We ran HSE06 on C6H8BaO10S2 in No. 2 and found that its calculated E_g (direct) is 4.38 eV and its calculated SOC-corrected band gap is 4.33 eV.
We ran HSE06 on CsICl4 in No. 15 and found that its calculated E_g (direct) is 3.49 eV, its calculated SOC-corrected band gap is 3.40 eV and its calculated direct band gap with SOC is 3.41 eV.
When PuHCl6 in No. 15 is calculated with HSE06, the calculated E_g (direct) is 2.06 eV.
We ran HSE06 on LiScVCl6 in No. 163 and found that its calculated E_g (direct) is 3.40 eV.
Experiment gives Mg2GeO4 (spinel, Fd-3m) an optical gap of 5.1 eV (film, spectroscopic ellipsometry). We ran r2SCAN on Mg2GeO4 in Fddd and found that its calculated E_g (direct) is 3.99 eV.
We ran HSE06 on HfTcFeSb in No. 216 and found that its calculated E_g (direct) is 1.21 eV, its calculated SOC-corrected band gap is 1.21 eV and its calculated direct band gap with SOC is 1.21 eV.
When KLiMn2Si4O12 in No. 12 is calculated with HSE06, the calculated E_g (direct) is 4.34 eV.
We ran r2SCAN on Li5TcN4 in No. 59 and found that its calculated E_g (direct) is 2.61 eV.
When KPI4 in No. 5 is calculated with HSE06, the calculated E_g (direct) is 2.52 eV, the calculated SOC-corrected band gap is 2.36 eV and the calculated direct band gap with SOC is 2.36 eV.
We ran HSE06 on ScMoO4F in No. 12 and found that its calculated E_g (direct) is 5.29 eV and its calculated SOC-corrected band gap is 5.26 eV.
We ran HSE06 on PbSnTe2 in No. 160 and found that its calculated E_g (direct) is 1.25 eV, its calculated SOC-corrected band gap is 0.17 eV and its calculated direct band gap with SOC is 0.54 eV.
When CsFeScS3 in No. 63 is calculated with HSE06, the calculated E_g (direct) is 1.81 eV.